First-principles data

Task: estimate the r2SCAN+D3(BJ)-ATM result for the (100) surface of ZrSnS4 (space group P21) (6.2 Å film).
Answer: theoretical lowest direct bandgap 1.938 eV

Task: estimate the EV93 result for the trigonal FeCoNi₂(112̄0) surface (space group P3̄m1) (4.9 Å slab).
Answer: net magnetic moment μ 1.54 Bohr magnetons per atom

Q: What does HSEsol give for the neutral V_{Ag} defect (site 3 of 3) in tetragonal Ag₅Cu (space group P4/mmm) (calculated in a cell of 24 atoms)?
A: The mean density of states in a window of roughly ±0.4 eV centred on E_F is 0.234 states/eV per atom.

Q: What does sX-LDA give for Ca4Ta4SO13 (space group Pmm2) (middle pair) (remark: doubtful: it includes the strain energy of another functional's geometry)?
A: The pair association energy (negative favors association) is -2.305 eV.